First-principles data

Calculations on the ordered W0.875Mo0.125Se2(10-12) surface (P-6m2) with r2SCAN+rVV10 (remark: may be polar) yield a surface energy of 1.17 J/m².
Calculations on the K1 S2 Sb1(1 0 1) surface (C2/c) with r2SCAN+rVV10 (remark: perhaps lowered by a distortion) yield a surface energy of 0.29 J/m².
With r2SCAN meta-GGA, we obtain for the Pt1 S1 Si1(0 0 1) surface (Pbca) a surface energy of 0.61 J/m².
Calculations on Ba4Bi2CdZnO12 (R-3m) with r2SCAN+rVV10 yield a net magnetization of 0.00 μ_B/atom.
With HSE06 hybrid DFT, we obtain for Ca1 S4 Ta2 (Pnnm) a computed bandgap of 1.04 eV.
With r2SCAN meta-GGA, we obtain for spinel magnesium thioaluminate a bulk modulus of 87 GPa.
With r2SCAN, for the best-conducting or the mean polarisation, we obtain for NaAs (Immm) a lowest plasmon energy for the most conductive or the average polarisation of 4.73 eV.
Calculations on Al3 Mn1 N4 (P-43m) with r2SCAN meta-GGA yield a difference in reflectivity between polarization directions at a wavelength of 555 nm of 0 points.
With Boltzmann equation in the hybrid HSE06, we obtain for Hf1 La2 O5 (Pnma) (temperature: 300) an average lattice thermal conductivity at 300 K (HSE06) of 5.09 W m-1 K-1, a LTC in the most thermally resistive direction at 300 K from the phonon Boltzmann equation at the HSE06 level of 3.68 W m-1 K-1, a max/min LTC anisotropy at 300 K (DFT-HSE06 + BTE) of 2.13, a mean relative phonon linewidth at 300 K (HSE06) of 2.5 % and a κ_C/(κ_P + κ_C) at 300 K (phonon BTE, HSE06) of 8.93 %.
With HSE06 hybrid DFT, we obtain for Be3 Se4 Zn1 (P-43m) a V/N of 18.5 Å3/atom.
With r2SCAN meta-GGA, we obtain for Ge1 Mg1 Y1 (P-62m) a shear elastic modulus of 50 GPa and an E of 121 GPa.
With r2SCAN meta-GGA, we obtain for Nb1 O1 Ti2 Zr3 (Fd-3m) a shear elastic modulus of 52 GPa and an E of 139 GPa.